Simulation summary

Compound & Symmetry & System & Functional & Remark & Result \\
\hline
BaSr2Zn & P4/mmm & - & GGA-PBEsol & - & lowest zone-center optical phonon frequency (negative if imaginary) 36.92 1/cm \\
Pb2BiNbO6 & R3 & - & HSE06 & - & calculated bandgap energy 3.08 eV \\
Nb3B4 & Immm & - & r²SCAN & - & longest B–X distance (X = first-shell neighbor) 1.842 Å \\
Mg3Zn2S3Se2 & R3m & at 1 gigapascals & r²SCAN & - & unit cell dimension a 3.988 Å; unit-cell parameter c 48.77 Å; calculated density 3.394 g/cm³; mean NN distance 2.394 Å; min. Zn–1NN distance 2.326 Å; longest Zn–X distance (X = first-shell neighbor) 2.450 Å \\
Mo3Rh2Pt & P-6m2 & - & r²SCAN & - & density of states within about 0.2 eV of the Fermi energy 0.832 states/eV per atom \\
GaAl4AsSb4 & R3m & ε_biax = -1.5% in the (0001) plane & PET-MAD-S 1.6 (machine-learned potential) & without LO-TO splitting & maximum zone-center phonon frequency (no LO-TO splitting) 361 1/cm \\
In2Si2S3O3 & P1 & under uniaxial strain of -1% in the [001] direction & HSE06 & - & lowest zone-center optical phonon frequency (negative if imaginary) 58.71 1/cm \\
Rb2AcBiS4 & P2/m & at 2 GPa & HSE06 & - & calculated bandgap energy 2.64 eV \\
NaAu3TiS4 & P-43m & - & AM05 & - & calculated bandgap energy 0.30 eV \\
SrYSi & P4/nmm & - & r²SCAN & - & ΔE_f -0.50 eV/atom \\
Cd4HgS4Te & Imm2 & - & PET-OMat-S (machine-learned potential) & - & Voigt–Reuss–Hill shear modulus 15.50 GPa; modulus of elasticity (Hill average) 41.97 GPa; ν (Hill average) 0.354; polycrystalline P-wave velocity 3.585 km/s; transverse acoustic velocity v_T in polycrystalline form 1.704 km/s; elastic-constant Debye temperature T_D 187.5 K \\
NbMoS3Se & P3m1 & under uniaxial strain of +0.75% in the [11-20] direction & rVV10 & without LO-TO splitting & maximum zone-center phonon frequency (no LO-TO splitting) 396 1/cm \\